Task: estimate the r2SCAN+rVV10 result for an isolated slab with 10 metal-atom layers built from bulk P21/c Hf0.5Zr0.5O2 in the (111) orientation (Hf and Zr in alternate planes, bare) (remark: not checked against measurements).
Answer: spacing between cation layers 7 and 8 (counted from the face with the higher vacuum level) 2.828 Å, spacing between cation layers 8 and 9 (counted from the face with the higher vacuum level) 2.829 Å and spacing between cation layers 9 and 10 (counted from the face with the higher vacuum level) 2.819 Å

Q: What does r2SCAN+rVV10 give for a freestanding (011)-oriented ZrO2 thin film 12 cation layers thick, cut from the ferroelectric orthorhombic Pca2_1 phase (polar axis c, with 1 × (F⁻ added on the positive face and O replaced by F on the negative face) per 38 Å² cell) (remark: not checked against measurements)?
A: The spacing between cation layers 7 and 8 (counted from the polarization's positive face) is 1.785 Å, the spacing between cation layers 8 and 9 (counted from the polarization's positive face) is 1.808 Å, the spacing between cation layers 9 and 10 (counted from the polarization's positive face) is 1.769 Å, the spacing between cation layers 10 and 11 (counted from the polarization's positive face) is 1.873 Å and the spacing between cation layers 11 and 12 (counted from the polarization's positive face) is 1.622 Å.